Relaxed structures from a DFT study of cyclo[CCCH2CH2CH(O)CCHCH] adsorbed on Ir(100)

They can include metastable forms and reference structures, such as a clean host or a free molecule. Learned potentials proposed many of the starting structures, and made any amorphous part.

A slab (C8H7Ir80O), relaxed in rev-vdW-DF2 with the first 48 atoms held:
96
Lattice="10.9144 0 0 0 10.9144 0 0 0 25" pbc="T T F"
Ir 0 0 6
Ir 2.729 0 6
Ir 5.457 0 6
Ir 8.186 0 6
Ir 0 2.729 6
Ir 2.729 2.729 6
Ir 5.457 2.729 6
Ir 8.186 2.729 6
Ir 0 5.457 6
Ir 2.729 5.457 6
Ir 5.457 5.457 6
Ir 8.186 5.457 6
Ir 0 8.186 6
Ir 2.729 8.186 6
Ir 5.457 8.186 6
Ir 8.186 8.186 6
Ir 1.364 1.364 7.929
Ir 4.093 1.364 7.929
Ir 6.822 1.364 7.929
Ir 9.55 1.364 7.929
Ir 1.364 4.093 7.929
Ir 4.093 4.093 7.929
Ir 6.822 4.093 7.929
Ir 9.55 4.093 7.929
Ir 1.364 6.822 7.929
Ir 4.093 6.822 7.929
Ir 6.822 6.822 7.929
Ir 9.55 6.822 7.929
Ir 1.364 9.55 7.929
Ir 4.093 9.55 7.929
Ir 6.822 9.55 7.929
Ir 9.55 9.55 7.929
Ir 0 0 9.859
Ir 2.729 0 9.859
Ir 5.457 0 9.859
Ir 8.186 0 9.859
Ir 0 2.729 9.859
Ir 2.729 2.729 9.859
Ir 5.457 2.729 9.859
Ir 8.186 2.729 9.859
Ir 0 5.457 9.859
Ir 2.729 5.457 9.859
Ir 5.457 5.457 9.859
Ir 8.186 5.457 9.859
Ir 0 8.186 9.859
Ir 2.729 8.186 9.859
Ir 5.457 8.186 9.859
Ir 8.186 8.186 9.859
Ir 1.375 1.347 11.813
Ir 6.803 1.343 11.81
Ir 9.542 1.349 11.787
Ir 4.087 1.367 11.818
Ir 1.363 4.097 11.818
Ir 4.084 4.093 11.815
Ir 6.816 4.119 11.811
Ir 9.557 4.106 11.796
Ir 1.346 6.803 11.839
Ir 4.098 6.821 11.804
Ir 6.844 6.818 11.841
Ir 9.552 6.829 11.827
Ir 1.367 9.54 11.807
Ir 4.101 9.552 11.809
Ir 6.842 9.56 11.836
Ir 9.55 9.563 11.836
Ir 5.432 2.731 13.631
Ir 8.119 2.757 13.583
Ir 2.747 5.466 13.638
Ir 5.438 5.463 13.64
Ir 0.005 8.18 13.637
Ir 2.741 8.175 13.635
Ir 5.459 8.191 13.638
Ir 2.788 10.876 13.64
Ir 5.466 10.913 13.644
Ir 8.224 0.061 13.748
Ir 2.722 2.716 13.727
Ir 10.867 2.758 13.719
Ir 0.048 5.439 13.713
Ir 8.133 5.473 13.723
Ir 8.19 8.195 13.654
Ir 0.069 10.827 13.765
C 0.598 1.251 15.186
C 9.317 2.709 15.162
C 1.387 2.425 15.287
O 9.588 5.137 15.315
C 9.089 1.294 15.616
C 10.368 0.578 15.759
C 9.53 3.895 16.075
H 1.706 4.346 16.13
H 8.324 1.131 16.387
C 1.253 3.395 16.452
H 10.477 10.704 16.509
H 8.644 4.017 16.731
C 10.743 3.672 17.015
H 1.871 3.03 17.293
H 10.44 2.83 17.661
H 10.822 4.551 17.674

A slab (C8H7Ir80O), relaxed in rev-vdW-DF2 with the first 48 atoms held:
96
Lattice="10.9144 0 0 0 10.9144 0 0 0 25" pbc="T T F"
Ir 0 0 6
Ir 2.729 0 6
Ir 5.457 0 6
Ir 8.186 0 6
Ir 0 2.729 6
Ir 2.729 2.729 6
Ir 5.457 2.729 6
Ir 8.186 2.729 6
Ir 0 5.457 6
Ir 2.729 5.457 6
Ir 5.457 5.457 6
Ir 8.186 5.457 6
Ir 0 8.186 6
Ir 2.729 8.186 6
Ir 5.457 8.186 6
Ir 8.186 8.186 6
Ir 1.364 1.364 7.929
Ir 4.093 1.364 7.929
Ir 6.822 1.364 7.929
Ir 9.55 1.364 7.929
Ir 1.364 4.093 7.929
Ir 4.093 4.093 7.929
Ir 6.822 4.093 7.929
Ir 9.55 4.093 7.929
Ir 1.364 6.822 7.929
Ir 4.093 6.822 7.929
Ir 6.822 6.822 7.929
Ir 9.55 6.822 7.929
Ir 1.364 9.55 7.929
Ir 4.093 9.55 7.929
Ir 6.822 9.55 7.929
Ir 9.55 9.55 7.929
Ir 0 0 9.859
Ir 2.729 0 9.859
Ir 5.457 0 9.859
Ir 8.186 0 9.859
Ir 0 2.729 9.859
Ir 2.729 2.729 9.859
Ir 5.457 2.729 9.859
Ir 8.186 2.729 9.859
Ir 0 5.457 9.859
Ir 2.729 5.457 9.859
Ir 5.457 5.457 9.859
Ir 8.186 5.457 9.859
Ir 0 8.186 9.859
Ir 2.729 8.186 9.859
Ir 5.457 8.186 9.859
Ir 8.186 8.186 9.859
Ir 1.379 1.351 11.829
Ir 4.087 1.368 11.822
Ir 6.817 1.372 11.803
Ir 9.555 1.363 11.802
Ir 1.362 4.081 11.813
Ir 4.083 4.12 11.849
Ir 6.805 4.106 11.824
Ir 9.561 4.102 11.815
Ir 1.357 6.808 11.814
Ir 4.095 6.825 11.816
Ir 6.826 6.821 11.814
Ir 9.55 6.816 11.8
Ir 6.821 9.548 11.814
Ir 1.36 9.558 11.82
Ir 4.101 9.553 11.821
Ir 9.551 9.553 11.797
Ir 5.475 0.027 13.637
Ir 8.176 0.011 13.63
Ir 10.872 0.048 13.64
Ir 5.462 2.711 13.641
Ir 8.189 2.726 13.632
Ir 10.908 2.724 13.633
Ir 8.19 5.451 13.627
Ir 8.2 8.189 13.614
Ir 2.722 2.715 13.652
Ir 2.742 5.413 13.75
Ir 5.488 5.384 13.724
Ir 10.885 5.432 13.659
Ir 2.822 8.204 13.737
Ir 10.836 8.213 13.724
Ir 5.5 8.255 13.668
Ir 2.72 10.903 13.767
C 1.205 8.72 15.139
C 3.024 6.78 15.226
O 5.422 6.862 15.251
C 2.336 9.561 15.335
C 1.712 6.381 15.706
C 0.705 7.458 15.672
C 4.239 7.018 16.075
H 5.118 8.97 16.158
H 10.805 7.422 16.401
H 1.618 5.614 16.484
C 4.301 8.457 16.696
C 3.064 9.397 16.671
H 4.315 6.249 16.869
H 3.421 10.383 17.008
H 2.323 9.058 17.415
H 4.628 8.372 17.745

A slab (C8H7Ir80O), relaxed in rev-vdW-DF2 with the first 48 atoms held:
96
Lattice="10.9144 0 0 0 10.9144 0 0 0 25" pbc="T T F"
Ir 0 0 6
Ir 2.729 0 6
Ir 5.457 0 6
Ir 8.186 0 6
Ir 0 2.729 6
Ir 2.729 2.729 6
Ir 5.457 2.729 6
Ir 8.186 2.729 6
Ir 0 5.457 6
Ir 2.729 5.457 6
Ir 5.457 5.457 6
Ir 8.186 5.457 6
Ir 0 8.186 6
Ir 2.729 8.186 6
Ir 5.457 8.186 6
Ir 8.186 8.186 6
Ir 1.364 1.364 7.929
Ir 4.093 1.364 7.929
Ir 6.822 1.364 7.929
Ir 9.55 1.364 7.929
Ir 1.364 4.093 7.929
Ir 4.093 4.093 7.929
Ir 6.822 4.093 7.929
Ir 9.55 4.093 7.929
Ir 1.364 6.822 7.929
Ir 4.093 6.822 7.929
Ir 6.822 6.822 7.929
Ir 9.55 6.822 7.929
Ir 1.364 9.55 7.929
Ir 4.093 9.55 7.929
Ir 6.822 9.55 7.929
Ir 9.55 9.55 7.929
Ir 0 0 9.859
Ir 2.729 0 9.859
Ir 5.457 0 9.859
Ir 8.186 0 9.859
Ir 0 2.729 9.859
Ir 2.729 2.729 9.859
Ir 5.457 2.729 9.859
Ir 8.186 2.729 9.859
Ir 0 5.457 9.859
Ir 2.729 5.457 9.859
Ir 5.457 5.457 9.859
Ir 8.186 5.457 9.859
Ir 0 8.186 9.859
Ir 2.729 8.186 9.859
Ir 5.457 8.186 9.859
Ir 8.186 8.186 9.859
Ir 1.354 1.365 11.838
Ir 4.076 1.357 11.825
Ir 6.801 1.352 11.794
Ir 9.562 1.361 11.794
Ir 1.391 4.105 11.799
Ir 4.115 4.085 11.839
Ir 6.829 4.09 11.809
Ir 9.57 4.122 11.797
Ir 1.371 6.833 11.808
Ir 4.109 6.8 11.839
Ir 6.812 6.814 11.82
Ir 9.54 6.817 11.827
Ir 6.806 9.542 11.801
Ir 9.549 9.548 11.819
Ir 1.342 9.563 11.838
Ir 4.08 9.555 11.827
Ir 2.734 2.728 13.649
Ir 0.031 5.48 13.631
Ir 2.717 5.459 13.642
Ir 2.721 8.188 13.643
Ir 5.451 8.179 13.642
Ir 8.172 8.17 13.623
Ir 10.912 8.183 13.649
Ir 5.428 10.89 13.65
Ir 2.698 -0.001 13.656
Ir 5.479 2.692 13.705
Ir 8.24 2.746 13.664
Ir 0.037 2.779 13.691
Ir 5.399 5.429 13.732
Ir 8.246 5.456 13.683
Ir 8.131 10.852 13.664
Ir 10.846 0.033 13.787
C 9.359 0.921 15.113
C 9.656 2.334 15.213
C 6.915 2.647 15.236
O 6.849 5.131 15.251
C 8.115 0.424 15.762
C 6.983 1.322 15.885
C 7.051 3.935 16.065
H 8.874 5.034 16.282
H 8.119 10.432 16.373
H 6.22 1.072 16.634
C 9.508 2.989 16.579
C 8.457 4.113 16.721
H 6.256 3.973 16.834
H 10.479 3.427 16.864
H 9.3 2.191 17.313
H 8.326 4.317 17.795

A slab (C8H7Ir80O), relaxed in rev-vdW-DF2 with the first 48 atoms held:
96
Lattice="10.9144 0 0 0 10.9144 0 0 0 25" pbc="T T F"
Ir 0 0 6
Ir 2.729 0 6
Ir 5.457 0 6
Ir 8.186 0 6
Ir 0 2.729 6
Ir 2.729 2.729 6
Ir 5.457 2.729 6
Ir 8.186 2.729 6
Ir 0 5.457 6
Ir 2.729 5.457 6
Ir 5.457 5.457 6
Ir 8.186 5.457 6
Ir 0 8.186 6
Ir 2.729 8.186 6
Ir 5.457 8.186 6
Ir 8.186 8.186 6
Ir 1.364 1.364 7.929
Ir 4.093 1.364 7.929
Ir 6.822 1.364 7.929
Ir 9.55 1.364 7.929
Ir 1.364 4.093 7.929
Ir 4.093 4.093 7.929
Ir 6.822 4.093 7.929
Ir 9.55 4.093 7.929
Ir 1.364 6.822 7.929
Ir 4.093 6.822 7.929
Ir 6.822 6.822 7.929
Ir 9.55 6.822 7.929
Ir 1.364 9.55 7.929
Ir 4.093 9.55 7.929
Ir 6.822 9.55 7.929
Ir 9.55 9.55 7.929
Ir 0 0 9.859
Ir 2.729 0 9.859
Ir 5.457 0 9.859
Ir 8.186 0 9.859
Ir 0 2.729 9.859
Ir 2.729 2.729 9.859
Ir 5.457 2.729 9.859
Ir 8.186 2.729 9.859
Ir 0 5.457 9.859
Ir 2.729 5.457 9.859
Ir 5.457 5.457 9.859
Ir 8.186 5.457 9.859
Ir 0 8.186 9.859
Ir 2.729 8.186 9.859
Ir 5.457 8.186 9.859
Ir 8.186 8.186 9.859
Ir 4.097 1.344 11.84
Ir 6.788 1.381 11.788
Ir 9.558 1.378 11.787
Ir 1.349 4.061 11.843
Ir 4.076 4.099 11.805
Ir 6.802 4.12 11.793
Ir 9.559 4.09 11.822
Ir 1.368 6.807 11.819
Ir 6.817 6.837 11.828
Ir 9.562 6.802 11.808
Ir 1.369 9.546 11.822
Ir 4.1 9.547 11.829
Ir 9.577 9.533 11.79
Ir 6.822 9.554 11.803
Ir 1.349 1.348 11.853
Ir 4.118 6.847 11.851
Ir 8.179 0.046 13.635
Ir 5.436 2.76 13.626
Ir 8.142 2.772 13.641
Ir 0 5.425 13.649
Ir 2.729 5.448 13.643
Ir 5.457 5.447 13.642
Ir 8.184 5.464 13.634
Ir 0.029 8.126 13.64
Ir 2.736 8.18 13.647
Ir 2.747 10.902 13.645
Ir 5.483 0.054 13.708
Ir 2.733 2.727 13.656
Ir 5.499 8.164 13.74
Ir 8.243 8.189 13.662
Ir 10.864 2.679 13.8
Ir 0.036 10.843 13.766
C 9.956 1.324 15.187
C 8.51 1.473 15.168
C 8.443 9.589 15.157
O 5.951 9.647 15.32
C 9.847 9.776 15.674
C 10.537 0.138 15.83
H 6.624 1.803 16.067
C 7.213 9.678 16.069
H 10.3 8.93 16.212
H 0.521 0.189 16.449
C 7.594 1.379 16.376
H 7.159 8.776 16.71
C 7.339 10.896 17
H 7.984 2.041 17.17
H 6.432 0.047 17.622
H 8.169 10.641 17.681
